Computed values

Within HSE06, Ba2LaAcO4I2 (Amm2) is found to have a calculated smallest direct gap of 4.724 eV and a median energy of the optical transitions of 8.573 eV.